- interstitial F in amorphous InGaZnO4 of low density (4.75 g/cm³), mean over sites: DD-PBE0 + transition-state theory with r2SCAN prefactors (remark: a learned potential made the glass; not checked against measurements; a lower hop is often missed; one hop doesn't show how mobile it is; leaves out hops that are too fast for the theory, which lowers the mean) log10 of the lowest-barrier hop rate per second, charge -1, F moving to another site, at 100 °C 0.1, log10 of the lowest-barrier hop rate per second, charge -1, F moving to another site, at 250 °C 3.7, log10 of the lowest-barrier hop rate per second, charge -1, F moving to another site, at 400 °C 5.7
- a-In-Zn-O (In:Zn = 5:1) containing an F_i defect, mean across sites: HISS + transition-state theory with r2SCAN prefactors (remark: a learned potential made the glass; not checked against measurements; a lower hop is often missed; one hop doesn't show how mobile it is) log10 of the lowest-barrier hop rate per second, charge -1, F moving to another site, at 100 °C -1.2, log10 of the lowest-barrier hop rate per second, charge -1, F moving to another site, at 250 °C 2.8, log10 of the lowest-barrier hop rate per second, charge -1, F moving to another site, at 400 °C 5.0
- substitutional H on an O site in amorphous In-Ga-Sn-Zn oxide, In:Ga:Sn:Zn = 2:1:1:2, mean across sites: HSE06 + transition-state theory with r2SCAN prefactors (remark: a learned potential made the glass; not checked against measurements; in r2SCAN it would probably ionise first at some sites) base-10 logarithm of the transition-state-theory rate (per second) for metal-bound H to hydroxyl conversion over the lowest barrier, q = +1, 100 °C -3.4, base-10 logarithm of the transition-state-theory rate (per second) for metal-bound H to hydroxyl conversion over the lowest barrier, q = +1, 250 °C 1.3, base-10 logarithm of the transition-state-theory rate (per second) for metal-bound H to hydroxyl conversion over the lowest barrier, q = +1, 400 °C 3.9
- interstitial F in amorphous In-Ga-Zn oxide (In:Ga:Zn = 1:2:1), mean over sites: DD-PBE0 + transition-state theory with r2SCAN prefactors (remark: a learned potential made the glass; not checked against measurements; a lower hop is often missed; one hop doesn't show how mobile it is) log10 of the lowest-barrier hop rate per second, charge -1, F moving to another site, at 100 °C 0.1, log10 of the lowest-barrier hop rate per second, charge -1, F moving to another site, at 250 °C 3.7, log10 of the lowest-barrier hop rate per second, charge -1, F moving to another site, at 400 °C 5.7